Task: estimate the r2SCAN result for NbIr3 [#194].
Answer: ΔEf -0.69 eV per atom

Q: What does LDA give for Ta2MoWN2 [#99] ((1,1) superlattice) (remark: doubtful: it includes the strain energy of another functional's geometry)?
A: The ΔEf is -1.01 eV per atom.

Q: What does r²SCAN+D3(BJ) give for a 2D sheet of Ni2SnTe2?
A: The ΔEf is -0.20 eV per atom.

Q: What does PBEsol give for Zr4Mn [I4/m]?
A: The ΔEf is -0.04 eV per atom.

Task: estimate the HSE06 result for BaMgO4 [#5].
Answer: ΔEf -1.65 eV per atom

Q: What does PET-OMat-S (machine-learned potential) give for Ba2Sr2Hg3Ga [#6] ((2,2) superlattice)?
A: The ΔEf is -0.44 eV per atom.

Task: estimate the PBEsol result for MgRuZn [#38].
Answer: ΔEf 0.05 eV per atom

Task: estimate the r²SCAN-L result for Sc4RuCu2Ga [#166] (remark: doubtful: it includes the strain energy of another functional's geometry).
Answer: ΔEf -0.48 eV per atom

Task: estimate the PBEsol result for ScGaGeTe [#11] ((2,2) superlattice).
Answer: ΔEf -0.48 eV per atom

Task: estimate the SevenNet-0 (machine-learned potential) result for PdCuTe2Se2 [P2] (2 + 2 superlattice).
Answer: ΔEf -0.21 eV per atom

Q: What does SevenNet-0 (machine-learned potential) give for TaSbRh6 [#123] ((2,2) superlattice)?
A: The ΔEf is -0.45 eV per atom.

Q: What does LDA give for ordered Hf1.5Ti1.5Al [#25] ((1,1) superlattice) (remark: doubtful: it includes the strain energy of another functional's geometry)?
A: The ΔEf is -0.20 eV per atom.